[SCAN] PZT 50/50 (Pb2ZrTiO6) (space group Pmm2, No. 25), -0.5% equibiaxial strain in (001): average volume per atom = 13.7 Å^3/atom
[DFT (PBEsol)] GdGaO3 (space group C2/m): arithmetic mean of the Voigt and Reuss shear moduli = 53.69 GPa, Hill-averaged Young's modulus = 143.3 GPa, highest spin magnetic moment among all atomic sites = 6.786 Bohr magnetons
[DFT (PBE)] TaTiSi2 (space group Cmmm): density of states within about 0.2 eV of the Fermi energy = 0.555 states/eV per atom
[DFT (PBEsol)] InGaP2 (space group P3m1), +3.6% shear strain between [1-100] and [11-20]: lowest zone-center optical phonon frequency (negative if imaginary) = 59.51 cm⁻¹
[DFT (PBEsol)] In2GaAl2P5 (space group R3m, No. 160), (10-10) in-plane biaxial strain of +1%, no out-of-plane cell relaxation: m_e* = 0.12 mₑ
[rVV10] C (space group R-3m), started as R-3m (form 2): ΔE relative to R-3m (form 1) = 5.81 meV per atom
[DFT (PBEsol)] FeCo3Ni3Ge (space group P4mm, No. 99), under uniaxial strain of -1.2% in the [100] direction: density of states within about 0.2 eV of the Fermi energy = 0.936 states/eV per atom, spin polarisation in the vicinity of the Fermi level = -36.14 %, highest spin magnetic moment among all atomic sites = 2.499 Bohr magnetons, strain-induced change in total energy = 0.647 meV per atom, uniaxial stress (tension positive) = -1.696 GPa
[r2SCAN meta-GGA] Ba3AsPO8 (space group R3m), +4.5% uniaxial strain along [0001]: unit-cell parameter a = 5.638 Å, unit-cell parameter c = 22.12 Å, crystallographic density D_x = 5.284 g/cc, mean nearest-neighbour distance = 1.886 Å, shortest O–X distance (X in the first shell) = 1.542 Å, longest O bond length in the first coordination shell = 1.705 Å
[MACE-MPA-0 (machine-learned potential)] RbLaRu2O6 (space group P4/mmm, No. 123): E_form = -1.81 eV per atom
[DFT (PBEsol)] Fe4Co3Pt (space group Cmmm, No. 65), under uniaxial strain of -1% in the [010] direction: longest Fe bond length in the first coordination shell = 2.929 Å, average transverse strain = 0.365 %
[DFT (PBEsol)] Pb2ZrSnO6 (space group I4mm): unit-cell parameter a = 5.818 Å, unit-cell parameter c = 8.301 Å, crystallographic density D_x = 8.512 g/cc, mean nearest-neighbour distance = 2.140 Å
[LAK] CoRu2O4 (space group Fd-3m, No. 227) (remark: doubtful): computed band gap = 0.00 eV